NbRh₂Ge [I4/mmm, tetragonal]; r²SCAN; bulk modulus B: 233 GPa
MoTaMg₂O₆ [R3, rhombohedral]; r²SCAN+U; bulk modulus B: 183 GPa
Rh₃NiY₂ [R-3m, rhombohedral]; r²SCAN; bulk modulus B: 157 GPa
Zn₂Rh₂La₃Si₄ [Immm, orthorhombic]; r²SCAN; bulk modulus B: 104 GPa
PtRb₃H₅ [P4/mbm, tetragonal]; r²SCAN; bulk modulus B: 17 GPa
Al₂MgSe₄ [I-4, tetragonal]; r²SCAN+rVV10; bulk modulus B: 40 GPa
InSc₂N [Cmcm, orthorhombic]; r²SCAN; bulk modulus B: 107 GPa
BaCu₂P₂O₈ [P-1, triclinic]; r²SCAN; bulk modulus B: 58 GPa